Crystal	Symmetry	Theory	Remark	Formation energy [eV per atom]	measured
Au1 I4 In1	R-3m	MACE-MPA-0 (machine-learned potential)	doubtful: it includes the strain energy of another functional's geometry	-0.33	-
hafnium(IV) silicate	C2	SevenNet-0 (machine-learned potential)	-	-3.11	HfSiO4 (hafnon (zircon structure), I41/amd): formation enthalpy -2050.6 kJ/mol (298 K, drop solution calorimetry)
ordered Ga0.75Al0.25P0.75As0.25	Amm2	MACE-MPA-0 (machine-learned potential)	-	-0.45	-
zinc-blende GeC	F-43m	MACE-MPA-0 (machine-learned potential)	-	0.36	-
Ta1 Ti1	Pm-3m	PBEsol	-	0.11	-
Al1 As1 In1 N1	P3m1	MACE-MPA-0 (machine-learned potential)	-	-0.32	-
Ga2 N5 Sc2 Y1	R-3m	PBEsol	-	-1.22	-
ordered Nb0.5Ta0.5VSi2	Pmm2	PBEsol	-	-0.38	-
Ba1 Hf1 N2	R3m	PBE	doubtful: it includes the strain energy of another functional's geometry	-1.03	-
aluminum(III) oxide	R-3m	PBE	-	-2.40	Al2O3 (corundum, R-3c): formation enthalpy -1675.7 kJ/mol (single crystal, 298.15 K, combustion calorimetry)
In5AlN6	P31m	PET-OMat-S (machine-learned potential)	-	-0.20	-
SrTi2Si2	P-3m1	PBE	-	-0.21	-
common salt	P63/mmc	LDA	-	-1.96	NaCl (phase not stated): formation enthalpy -411.2 kJ/mol (standard enthalpy)
Cd2ZnSe3	I-4m2	PBEsol	-	-0.58	-
Co1 Mn1 Ni6	P4/mmm	r2SCAN	doubtful: it includes the strain energy of another functional's geometry	-0.10	-
ordered Ba0.5Sr0.5WO4	I-4	WC	doubtful: it includes the strain energy of another functional's geometry	-2.69	-
ordered Al0.5Ga0.5N	P3m1	SCAN	doubtful: it includes the strain energy of another functional's geometry	-1.09	-
Al1 La1 Lu2 O6	P3m1	MACE-MPA-0 (machine-learned potential)	-	-3.30	-
Cr2 Hf1 N5 Ti2	R3m	PBE	-	-1.21	-
ordered ReMoS1.5Te2.5	Pm	PBE+D3(BJ)	-	-0.32	-
Nb1 Pt1 Te4	P2/m	PBE+D3(BJ)	-	-0.24	-
zinc tin nitride	Ima2	SevenNet-l3i5 (machine-learned potential)	-	0.35	-
C1 Ti1 W1	R3m	LDA	doubtful: it includes the strain energy of another functional's geometry	-0.43	-
Nb2 O9 Rb3 Ta1	Cm	r2SCAN	-	-2.71	-